aqueous cleavage of the Sn-O bond of Sn(CH3)(OH)2-OSn(OH)2CH3 (a cluster model of a tin-oxo resist) by water (helped by NH3), explicit solvation by 3 extra waters, 1 molar etchant, hydrolytic mechanism / LC-ωPBE-D3(BJ)/SMD//B3LYP-D4 (remark: this method missed its lab check; includes the metal's uptake of water; the metal may hold too few waters; forms with a further bridge, which can be much lower, were left out) / G(reactant complex) − G(separated reactants) at 25 °C -17.8 kJ mol⁻¹ / product-complex free energy at 25 °C, referenced to the free reactants -12.6 kJ mol⁻¹
rupture of the Si–O bond in the SiF2-O moiety of the SiF2O(SiH2O)2 ring (a cluster mimicking strained SiO2) by HF in aqueous medium, explicit solvation by 3 further H2O, 1 mol dm⁻³ etchant, by an associative mechanism / PBE0-D3(BJ)/SMD//B3LYP-D4 (remark: this method missed its lab check) / G(reactant complex) − G(separated reactants) at 25 °C 23.8 kJ mol⁻¹ / ΔG‡(TS1) relative to separated reactants (Si–F formation + 2 H transfers, 25 °C) 45.2 kJ mol⁻¹ / free energy of the adduct intermediate relative to the isolated reactants at 25 °C 28.0 kJ mol⁻¹ / free-energy change from the separated reactants to the second transition state (Si–O bond scission accompanied by hydrogen transfer) at 25 °C 38.7 kJ mol⁻¹ / product-complex free energy at 25 °C, referenced to the free reactants 11.8 kJ mol⁻¹